{"compound": "NaCl (100)/ErNiSb (100) stack", "method": "r2SCAN+rVV10 with HSE06 band edges", "remark": "4f levels left out", "VBM of the film relative to the substrate [eV]": -5.12, "CBM of the film relative to the substrate [eV]": 1.17}
{"compound": "vertical MoSTe/Bi2Te3 heterostructure of monolayers", "method": "r2SCAN+rVV10", "remark": "unreliable, as it has next to no gap", "interface binding energy [meV/Å^2]": 15.6, "d_int [Å]": 3.80, "interfacial dipole step ΔV [eV]": -0.127}
{"compound": "SrxPb1−xTiO3 (x = 0.5)/PbTiO3, strained to Sr0.5Pb0.5TiO3 (001)", "method": "a dielectric-dependent hybrid + spin-orbit coupling", "VBM of the first layer relative to the second layer [eV]": -0.0280, "computed Eg(first layer) [eV]": 2.56, "computed Eg(second layer) [eV]": 2.44}
{"compound": "Ti-terminated Ti2AlC (0001) (211 MAX structure) covered by Ag (111)", "method": "r2SCAN+rVV10", "interfacial cleavage energy [J/m^2]": 3.39, "work of adhesion (limited to the metal's work of cohesion) [J/m^2]": 2.48, "Young's contact angle [deg]": 0, "metal–substrate distance [Å]": 2.42}
{"compound": "P63/mmc InGaO3(11-20) on F-43m InP(110)", "method": "r2SCAN+rVV10", "work of separation (WoS) [J/m^2]": 1.27, "shortest interfacial contact distance [Å]": 2.10, "interface dipole barrier [eV]": -0.300}
{"compound": "MgB4 (101)/Ge (100) stack", "method": "r2SCAN+rVV10 with HSE06 band edges", "VBM of the film relative to the substrate [eV]": 0.197, "CBM of the film relative to the substrate [eV]": 0.200}
{"compound": "SiC (110) [F-43m]/InP (110) interface", "method": "r2SCAN+rVV10", "work of separation (WoS) [J/m^2]": 2.17, "shortest interfacial contact distance [Å]": 1.84, "interface dipole barrier [eV]": -0.314}
{"compound": "Si0.96875Ge0.03125/Si0.15625Ge0.84375 on Si(001)", "method": "HSE06 + spin-orbit coupling", "CBM of the second layer relative to the first layer [eV]": 0.306, "VBM of the first layer relative to the second layer [eV]": -0.851, "computed Eg(first layer) [eV]": 1.10, "computed Eg(second layer) [eV]": 0.552}
{"compound": "(111)-oriented tetragonal Ti8W7 surface", "space_group": "P42/mnm", "method": "r²SCAN", "E_surf [J/m^2]": 2.54}
{"compound": "hexagonal MoTe2 (0001)/La2SiO5 (10-1) interface", "method": "r2SCAN+rVV10", "work of separation (WoS) [J/m^2]": 0.368, "shortest interfacial contact distance [Å]": 3.03, "interface dipole barrier [eV]": -0.0417}
{"compound": "ZrSe3 (001)/Ca2Ga2O5 (010) stack", "method": "r2SCAN+rVV10 with HSE06 band edges", "VBM of the film relative to the substrate [eV]": 1.00, "CBM of the film relative to the substrate [eV]": -2.06}
{"compound": "TiSi2 (001) [Cmcm]/CdGeAs2 (110) interface", "method": "r2SCAN+rVV10", "shortest interfacial contact distance [Å]": 2.30, "interface dipole barrier [eV]": 0.117}
{"compound": "Immm RbO(001) on P63/mmc AgAlO2(10-10)", "method": "r2SCAN+rVV10 with HSE06 band edges", "VBM of the film relative to the substrate [eV]": 1.86, "CBM of the film relative to the substrate [eV]": 2.49}
{"compound": "Ba2OTe (001)/Si3Ge (110) [diamond structure (100)] stack", "method": "r2SCAN+rVV10 with HSE06 band edges", "VBM of the film relative to the substrate [eV]": -1.06, "CBM of the film relative to the substrate [eV]": 0.534}
{"compound": "R-3m SmSI(0001) on P-3m1 SnSe2(0001)", "method": "r2SCAN+rVV10 with HSE06 band edges", "remark": "4f levels left out", "VBM of the film relative to the substrate [eV]": -0.0761, "CBM of the film relative to the substrate [eV]": 1.83}
{"compound": "Si (110) covered by Li", "method": "r²SCAN", "interfacial energy [J/m^2]": -0.495}
{"compound": "FeP2 (010)/trigonal SiO2 (01-11) stack, fit 3", "method": "r2SCAN+rVV10 with HSE06 band edges", "VBM of the film relative to the substrate [eV]": 2.47, "CBM of the film relative to the substrate [eV]": -3.78}
{"compound": "BeF2 (01-11)/RbH (100) interface, fit 2", "method": "r2SCAN+rVV10", "work of separation (WoS) [J/m^2]": 0.883, "shortest interfacial contact distance [Å]": 1.42, "interface dipole barrier [eV]": 2.26}
{"compound": "Ge/Si1−xGex (x = 0.59375), strained to Si0.5Ge0.5 (110)", "method": "HSE06 + spin-orbit coupling", "CBM of the second layer relative to the first layer [eV]": -0.0550, "VBM of the first layer relative to the second layer [eV]": 0.432, "computed Eg(first layer) [eV]": 0.548, "computed Eg(second layer) [eV]": 0.925}
{"compound": "Li (110)/Hf2Ge (211) interface", "method": "r2SCAN+rVV10", "work of separation (WoS) [J/m^2]": 1.88, "shortest interfacial contact distance [Å]": 2.54, "contact potential difference [eV]": -0.974}
{"compound": "ZrMo2 (111)/cubic ZrO2 (111) interface", "method": "r2SCAN+rVV10", "shortest interfacial contact distance [Å]": 2.15, "interface dipole barrier [eV]": -0.277}
{"compound": "HfN (001) (rock salt structure) covered by Re (0001)", "method": "r2SCAN+rVV10", "interfacial cleavage energy [J/m^2]": 3.53, "work of adhesion (limited to the metal's work of cohesion) [J/m^2]": 3.53, "Young's contact angle [deg]": 84.1, "metal–substrate distance [Å]": 2.39}
{"compound": "Al (111)/LaCuO2 (11-20) interface, fit 4", "method": "r2SCAN+rVV10", "shortest interfacial contact distance [Å]": 1.76, "interface dipole barrier [eV]": 1.98}
{"compound": "SrTiO3 (100)/NaTmS2 (10-14) stack", "method": "r2SCAN+rVV10 with HSE06 band edges", "remark": "4f levels left out", "VBM of the film relative to the substrate [eV]": -1.94, "CBM of the film relative to the substrate [eV]": -1.77}
{"compound": "VH2 (110) on IrP3 (110)", "method": "r2SCAN+rVV10 with HSE06 band edges", "remark": "this method failed a lab check: a barrier's change between two metals on one substrate", "n-type SBH [eV]": 0.971, "p-type SBH [eV]": -0.276}
{"compound": "P63cm GdInO3(10-10) on F-43m TbNiSb(100)", "method": "r2SCAN+rVV10", "work of separation (WoS) [J/m^2]": 2.07, "shortest interfacial contact distance [Å]": 1.92, "interface dipole barrier [eV]": -0.631}
{"compound": "trigonal Mg2ZnAs2", "space_group": "P3m1", "method": "r²SCAN", "magnetic moment [μB/atom]": 0.00}
{"compound": "P63/mmc Al5C3N(0001) on I-42d AgInS2(101)", "method": "r2SCAN+rVV10", "work of separation (WoS) [J/m^2]": 0.614, "shortest interfacial contact distance [Å]": 2.26, "interface dipole barrier [eV]": -0.920}
{"compound": "Zn2SnO4 (001) [spinel (100)]/V2MoO8 (010) stack", "method": "r2SCAN+rVV10 with HSE06 band edges", "VBM of the film relative to the substrate [eV]": 0.193, "CBM of the film relative to the substrate [eV]": 1.06}
{"compound": "Cmcm TlI(111) on Fd-3m Ge(111), fit 4", "method": "r2SCAN+rVV10 with HSE06 band edges", "VBM of the film relative to the substrate [eV]": -1.43, "CBM of the film relative to the substrate [eV]": 0.147}
{"compound": "P-3m1 Ho2O2Se(01-11) on P-421m BaSe3(001)", "method": "r2SCAN+rVV10", "work of separation (WoS) [J/m^2]": 0.339, "shortest interfacial contact distance [Å]": 2.96, "interface dipole barrier [eV]": -0.180}
{"compound": "orthorhombic Y3MnC3", "space_group": "Cmcm", "method": "r²SCAN", "weight gain in the first step of aluminum uptake [%]": 2.6}